{"compound": "interstitial fluorine just below the Si/Ti-terminated (0001) surface of Ti5Si3", "system": "2.1 F atoms/nm², most stable site 2.15 to 4.3 Å deep", "method": "rev-vdW-DF2", "maximum host-atom displacement Δr_max [Å]": 0.05, "elastic strain energy stored in the host lattice [eV]": 0.09}